{"formula": "ScPt2Si2", "sg": "P4/nmm", "case": "(100) surface, 5.8 Å film", "xc": "HSE06", "E_vac − EF [eV]": 4.61}
{"formula": "Pd8Au(100) slab", "sg": "I4/mmm, no. 139", "case": "8.3 Å thin film", "xc": "r2SCAN", "E_vac − EF [eV]": 4.65}
{"formula": "BaCaSb(100) slab", "sg": "P4/nmm, no. 129", "case": "12.3 Å thin film", "xc": "LDA", "E_vac − EF [eV]": 1.70}
{"formula": "Pb6S5(110) slab", "sg": "C2/m, no. 12", "case": "17.6 Å thin film", "xc": "r2SCAN", "E_vac − EF [eV]": 3.03}
{"formula": "AgCu3Ni2Sn2(11-20) slab", "sg": "R-3m, no. 166", "case": "6.4 Å thin film", "xc": "LDA", "E_vac − EF [eV]": 4.89}
{"formula": "IrIn", "sg": "C2/m", "case": "(100) surface, 12.0 Å film", "xc": "HSE06", "remark": "doubtful: the cells may differ in a second way, such as a distortion that only some of them made, so their differences needn't come from the stated change", "E_vac − EF [eV]": 4.08}
{"formula": "Ag2CrBr6", "sg": "R-3", "case": "sheet, 1 layer", "xc": "rev-vdW-DF2", "E_vac − EF [eV]": 6.40}
{"formula": "Sr2Pd2Ga", "sg": "C2/c", "case": "(010) surface, 11.9 Å film", "xc": "PBEsol", "E_vac − EF [eV]": 2.99}
{"formula": "TiTaMo2(110) slab", "sg": "P4mm, no. 99", "case": "11.1 Å thin film", "xc": "HISS", "E_vac − EF [eV]": 4.70}
{"formula": "CoTeS", "case": "Se_{S} center in a sheet, 1 out of 12", "xc": "LDA", "remark": "doubtful", "E_vac − EF [eV]": 4.58}
{"formula": "Ag5Cu3", "sg": "C2/m", "case": "(100) surface, 13.5 Å film", "xc": "HSE06", "E_vac − EF [eV]": 4.11}
{"formula": "Au2Cu(001) slab", "sg": "I4/mmm, no. 139", "case": "16.5 Å thin film", "xc": "PBEsol", "E_vac − EF [eV]": 5.07}
{"formula": "La3Ga3Ge(010) slab", "sg": "Imm2, no. 44", "case": "6.6 Å thin film", "xc": "PBEsol", "E_vac − EF [eV]": 3.40}
{"formula": "Ti2CoNi2Si4(11-20) slab", "sg": "P3m1, no. 156", "case": "5.8 Å thin film", "xc": "HSE06", "E_vac − EF [eV]": 4.43}
{"formula": "Y2Al3Si2(100) slab", "sg": "C2/m, no. 12", "case": "19.8 Å thin film", "xc": "r2SCAN+D3(BJ)", "E_vac − EF [eV]": 3.68}
{"formula": "Ru2ZnAl3(101) slab", "sg": "P4/mmm, no. 123", "case": "11.7 Å thin film", "xc": "HSE06", "E_vac − EF [eV]": 3.78}
{"formula": "Sc6Se5(110) slab", "sg": "C2/m, no. 12", "case": "10.8 Å thin film", "xc": "HSE06", "E_vac − EF [eV]": 2.95}
{"formula": "CoPt3Se8", "sg": "R-3m", "case": "sheet, 2 layers", "xc": "HISS", "E_vac − EF [eV]": 6.21}
{"formula": "MnAsSe4", "sg": "C2/m, no. 12", "case": "two-dimensional (2D) nanosheet, layer count 2", "xc": "rVV10", "E_vac − EF [eV]": 5.58}
{"formula": "CaLa4Zn5", "sg": "P4/mmm", "case": "(110) surface, 7.8 Å film", "xc": "HSE06", "E_vac − EF [eV]": 3.11}
{"formula": "AgCu2Zn3(110) slab", "sg": "P4/mmm, no. 123", "case": "8.0 Å thin film", "xc": "r2SCAN+SOC", "E_vac − EF [eV]": 4.58}
{"formula": "Ir3Ni(110) slab", "sg": "Pmmm, no. 47", "case": "4.4 Å thin film", "xc": "r2SCAN", "E_vac − EF [eV]": 5.36}
{"formula": "ζ-V4C3(10-11) slab", "case": "12.5 Å thin film", "xc": "BLYP", "E_vac − EF [eV]": 4.08}
{"formula": "Sc2In2GaN5(100) slab", "sg": "C2/m, no. 12", "case": "13.8 Å thin film", "xc": "r2SCAN", "E_vac − EF [eV]": 5.28}